First-principles data

With r2SCAN, we obtain for RhSi (Pnma) a theoretical bandgap of 0.00 eV.
Calculations on VAcCeN4 (Cmcm, No. 63) with HSE06 yield a theoretical bandgap of 0.00 eV.
With HSE06, we obtain for C14H10N4S2 (P21/c) a theoretical bandgap of 2.86 eV.
With HSE06, we obtain for Ag2SrS2 (I4_1/amd, No. 141) a theoretical bandgap of 3.03 eV.
Calculations on WMg2Na2O6 (C2/m, No. 12) with HSE06 yield a theoretical bandgap of 4.79 eV.
With HSE06, we obtain for UYPo4 (Imm2, No. 44) a theoretical bandgap of 0.00 eV.
With HSE06, we obtain for BiGeTe3 (P2_1/m, No. 11) a theoretical bandgap of 0.00 eV.
With r2SCAN, we obtain for Sn5La8S (I-4, No. 82) a theoretical bandgap of 0.00 eV.